[transition-state theory on r²SCAN+rVV10] α-cristobalite SiO2(101) with 4.9 single silanols per nm², reaction O-TaCl4* + Si2H6 → O-TaHCl3* + SiH2(SiH3)Cl (ligand swap with a co-reactant; following O-H* + TaCl5 → O-TaCl4* + HCl; the grafted Ta is bonded to one O and one OH of the surface), 1.63 nm² cell (remark: not checked against measurements): log10 of the number of barrier crossings per second per free site from the gas at 1 Torr, 100 °C = -7.5, log10 of the number of barrier crossings per second per free site from the gas at 1 Torr, 200 °C = -5.5, log10 of the number of barrier crossings per second per free site from the gas at 1 Torr, 300 °C = -4.2, log10 of the number of barrier crossings per second per free site from the gas at 1 Torr, 400 °C = -3.3, log k (base 10, s⁻¹) referenced to the adsorbed state, T = 100 °C = -2.7, log k (base 10, s⁻¹) referenced to the adsorbed state, T = 200 °C = 0.4
[transition-state theory on HSE06-D3(BJ)//r²SCAN+rVV10 with a CCSD(T) cluster correction] otherwise Br-covered Si(001)-2×1, reaction Si2H6(g) → SiH3* + SiH3* (dissociative adsorption) at the two atoms of one dimer (bare Si and bare Si), 2.36 nm² cell (remark: r2SCAN+rVV10 missed its lab check on barriers): log10 of the number of barrier crossings per second per free site from the gas at 1 Torr, 400 °C = -1.1, log10 of the number of barrier crossings per second per free site from the gas at 1 Torr, 600 °C = -0.6, log10 of the number of barrier crossings per second per free site from the gas at 1 Torr, 800 °C = -0.2, log10 of the number of barrier crossings per second per free site from the gas at 1 Torr, 1000 °C = 0.1, log k (base 10, s⁻¹) referenced to the adsorbed state, T = 400 °C = 5.8, log k (base 10, s⁻¹) referenced to the adsorbed state, T = 600 °C = 7.2
[transition-state theory on rev-vdW-DF2//r²SCAN+rVV10] H-covered Si(001)-2×1, with one P atom just under the site, reaction Si2H6(g) + H* → SiH3* + SiH4(g) (exchange with a surface group; the molecule's Si atom gives one of its own H atoms to the leaving group, and takes the surface's) at a surface Si atom, 2.36 nm² cell (remark: not checked against measurements): log10 of the number of barrier crossings per second per free site from the gas at 1 Torr, 400 °C = -8.8, log10 of the number of barrier crossings per second per free site from the gas at 1 Torr, 600 °C = -6.2, log10 of the number of barrier crossings per second per free site from the gas at 1 Torr, 800 °C = -4.5, log10 of the number of barrier crossings per second per free site from the gas at 1 Torr, 1000 °C = -3.3, log k (base 10, s⁻¹) referenced to the adsorbed state, T = 400 °C = -0.3, log k (base 10, s⁻¹) referenced to the adsorbed state, T = 600 °C = 2.7
[transition-state theory on rev-vdW-DF2//r²SCAN+rVV10] β-Si3N4(0001) passivated by 6.0 NH2 and 6.0 NH per nm², etch step (*N)Si(OH)3 + H2O(g) → *NH + Si(OH)4(g) (H2O breaking the last Si-N back bond; once the site has reacted with 2 H2O), 1.50 nm² supercell (remark: r2SCAN+rVV10 missed its lab check on barriers): common logarithm of the reaction frequency per free site in s⁻¹ at 25 °C, gas supplied at 1 Torr = -17.7, common logarithm of the reaction frequency per free site in s⁻¹ at 250 °C, gas supplied at 1 Torr = -9.4, common logarithm of the reaction frequency per free site in s⁻¹ at 600 °C, gas supplied at 1 Torr = -4.7, common logarithm of the elementary-step rate constant in s⁻¹ at 25 °C, referenced to the adsorbed state = -14.8, common logarithm of the elementary-step rate constant in s⁻¹ at 250 °C, referenced to the adsorbed state = -3.3, common logarithm of the elementary-step rate constant in s⁻¹ at 600 °C, referenced to the adsorbed state = 2.9